We ran r2SCAN shifted to the HSE06 gap on Li₂TaN₂F (space group Pmmn, no. 59) and found that its photon energy hν at the 1 per micron onset of direct absorption is 2.80 eV, its theoretical optical absorption onset relative to Eg is 0.04 eV, its photon energy hν at the 10 per micron onset of direct absorption is 3.76 eV, its 589 nm absorption coefficient due to k-conserving transitions is 0.00 per μm and its theoretical maximum power conversion efficiency of a 0.5 μm thick solar cell from direct absorption is 6.9 %.
When YScO2Te (space group P21/m) is calculated with DFT (r2SCAN), the CBM effective mass is 0.76 m_0.
We ran r2SCAN+U on CoU2O6 (space group P321) and found that its mean atoms-in-molecules (AIM) charge on Co is 1.43 e, its mean atoms-in-molecules (AIM) charge on U is 2.89 e and its mean atoms-in-molecules (AIM) charge on O is -1.20 e.
When In3Ga5 (space group P4/mmm) is calculated with DFT (r2SCAN), the number of 5s electrons per indium atom in filled states is 1.3, the EF-referenced center of mass of the occupied In 5s partial DOS is -4.56 eV, the number of 5p electrons per indium atom in filled states is 1.7, the EF-referenced center of mass of the occupied In 5p partial DOS is -3.80 eV, the number of 4s electrons per gallium atom in filled states is 1.3 and the EF-referenced center of mass of the occupied Ga 4s partial DOS is -5.09 eV.